First-principles data

SnSeTe (space group P3m1), (11-20) surface, 10.3 Å film by r2SCAN (remark: doubtful: it includes the strain energy of another functional's geometry) → surface energy per unit area 0.28 J m-2
MgGeAs2 (space group I-42d), (110) surface, 4.2 Å film by SevenNet-0 (machine-learned potential) → surface energy per unit area 0.44 J m-2
GePb3C3Sn (space group P3m1), (11-20) surface, 5.9 Å film by PET-OMAD-S (machine-learned potential) → surface energy per unit area 0.24 J m-2
TiNbAlC (space group P-6m2), (11-20) surface, 7.6 Å film by PBEsol → surface energy per unit area 2.82 J m-2
ordered PbS<sub>0.5</sub>Se<sub>0.5</sub>(100) (space group P4/nmm), 4.3 Å film by TPSS (remark: doubtful: it includes the strain energy of another functional's geometry) → surface energy per unit area 0.18 J m-2
chalcopyrite MgSiN<sub>2</sub>(110) (space group I-42d), 6.5 Å film by PBE → surface energy per unit area 2.00 J m-2
TaWN<sub>2</sub>(11-20) (space group P-6m2), 4.4 Å film by PBEsol (remark: doubtful: it includes the strain energy of another functional's geometry) → surface energy per unit area 2.83 J m-2
Cd<sub>2</sub>AsCl(11-20) (space group P3m1), 9.0 Å film by PBE+D3(BJ) (remark: doubtful: it includes the strain energy of another functional's geometry) → surface energy per unit area 0.28 J m-2
α-LiAlO<sub>2</sub>(11-20) (space group R-3m), 8.5 Å film by PBE → surface energy per unit area 1.99 J m-2
ordered GaP<sub>0.5</sub>As<sub>0.25</sub>Sb<sub>0.25</sub>(11-20) (space group R3m), 6.0 Å film by r2SCAN (remark: doubtful: it includes the strain energy of another functional's geometry) → surface energy per unit area 0.70 J m-2
WZ AlAs(10-10), 10.4 Å film by PBE (remark: doubtful: it includes the strain energy of another functional's geometry) → surface energy per unit area 0.67 J m-2
ordered CdS<sub>0.4</sub>Se<sub>0.4</sub>Te<sub>0.2</sub>(100) (space group I-4m2), 6.5 Å film by MACE-MPA-0 (machine-learned potential) → surface energy per unit area 0.28 J m-2
NaCl(110), 4.0 Å film by PET-OMat-S (machine-learned potential) → surface energy per unit area 0.27 J m-2 [observed: NaCl (Fm-3m): surface energy = 0.3 J/m² (experimental)]
CrSi(001) (space group P2<sub>1</sub>3), 9.1 Å film by MACE-MPA-0 (machine-learned potential) → surface energy per unit area 2.08 J m-2
Rh2Al9 (space group P21/c), (001) surface, 8.6 Å film by PBEsol → surface energy per unit area 1.73 J m-2
KSbS2 (space group C2/c), (001) surface, 8.9 Å film by MACE-MPA-0 (machine-learned potential) → surface energy per unit area 0.13 J m-2
CaBe2As2 (space group P-3m1), (11-20) surface, 9.5 Å film by LDA → surface energy per unit area 0.88 J m-2
Hf2Au (space group I4/mmm), (001) surface, 5.8 Å film by r2SCAN (remark: doubtful: it includes the strain energy of another functional's geometry) → surface energy per unit area 2.98 J m-2
GeSi2N4 (space group P21/m), (010) surface, 5.9 Å film by PBE+D3(BJ) (remark: doubtful: it includes the strain energy of another functional's geometry) → surface energy per unit area 2.70 J m-2
corundum-type In2O3 (space group R-3c), (0001) surface, 9.7 Å film by LAK (remark: doubtful: it includes the strain energy of another functional's geometry) → surface energy per unit area 1.47 J m-2
stishovite (SiO<sub>2</sub>) (space group P4<sub>2</sub>/mnm), (001) surface plane, 5.4 Å film by LDA → surface energy per unit area 2.07 J m-2 [observed: SiO2 (amorphous): mean surface energy = 0.26 J/m² (296 K, total surface energy, anhydrous, heat of solution)]
rock-salt PbSe(110), 17.5 Å film by PBEsol → surface energy per unit area 0.42 J m-2
K<sub>4</sub>BePAs(11-20) (space group R3m), 5.7 Å film by PBE → surface energy per unit area 0.23 J m-2
TiNbN<sub>2</sub>(11-20) (space group P-6m2), 4.4 Å film by PBE → surface energy per unit area 2.57 J m-2
Sc4AlN5 (space group Immm), (010) surface, 6.7 Å film by PBEsol → surface energy per unit area 1.28 J m-2
ordered Sn<sub>0.2</sub>Ge<sub>0.8</sub>Se<sub>0.4</sub>Te<sub>0.6</sub>(010) (space group Cm), 8.2 Å film by PET-OMat-S (machine-learned potential) → surface energy per unit area 0.21 J m-2
ordered Sc<sub>0.5</sub>Al<sub>0.5</sub>N(010) (space group Pna2<sub>1</sub>), 6.8 Å film by r2SCAN → surface energy per unit area 1.89 J m-2
NiAgCu<sub>2</sub>(110) (space group P4mm), 5.7 Å film by PBEsol → surface energy per unit area 1.69 J m-2
TlBiTe2 (space group R-3m), (10-10) surface, 7.9 Å film by PBE → surface energy per unit area 0.27 J m-2
CuPt-ordered Ga<sub>0.5</sub>Al<sub>0.5</sub>As(11-20), 6.0 Å film by PBE (remark: doubtful: it includes the strain energy of another functional's geometry) → surface energy per unit area 0.67 J m-2
antifluorite Mg2Ge (space group Fm-3m), (311) surface, 5.8 Å film by PET-OMat-S (machine-learned potential) → surface energy per unit area 1.01 J m-2
VMoN<sub>2</sub>(10-10) (space group P-3m1), 7.2 Å film by r2SCAN → surface energy per unit area 2.34 J m-2